According to DFT (PBEsol), CsRb$_3$Co$_2$O$_4$ (Amm2, orthorhombic) has a cell volume per atom of 23.0 Å³ per atom. According to r2SCAN+D4, MgGa$_2$Se$_2$Te$_2$ (P1, triclinic) has a cell volume per atom of 28.6 Å³ per atom. According to PET-MAD-S 1.6 (machine-learned potential), Cd2Mg2STe3 (Amm2) has a cell volume per atom of 31.5 Å³ per atom. According to optB88-vdW, InAl$_3$SbAs$_3$ (P3m1, trigonal) (under biaxial strain of +3% in the (10$\bar{1}$0) plane) has a cell volume per atom of 27.8 Å³ per atom. At the DFT (PBEsol) level, Pb2Cd2S3Te (Cm) shows a cell volume per atom of 24.7 Å³ per atom. According to DFT (PBEsol), LiPbBi (P4/nmm, tetragonal) has a cell volume per atom of 26.3 Å³ per atom. At the DFT (PBEsol) level, SrMgTl$_2$ (Fm$\bar{3}$m, cubic) shows a cell volume per atom of 27.5 Å³ per atom. At the r2SCAN+D3(BJ) level, InGaBP$_3$ (P3m1, trigonal) ([0001] axis strained uniaxially by -3%) shows a cell volume per atom of 18.7 Å³ per atom.